Computed values

| crystal | space group | theory | mean atomic volume [Å³ per atom] |
|---|---|---|---|
| CoRuAs2 | P21/m, #11 | PET-OMat-S (machine-learned potential) | 14.6 |